First-principles data

Calculations on a pair made of a Ga-site vacancy and Si on the Ga site in ZB gallium arsenide (charge -1, spin 1/2, about C1 symmetry, nucleus: As with 3 Ga at 2.45 Å, with the most spin) with HSE (remark: the isotropic part lacks core polarization; in a test radical the isotropic part was over 25% off the all-electron value) yield a smallest-magnitude principal value of the ⁷⁵As hyperfine tensor of 283 MHz, a ⁷⁵As principal hyperfine coupling constant of intermediate magnitude of 285 MHz and a largest-magnitude principal value of the ⁷⁵As hyperfine tensor of 741 MHz.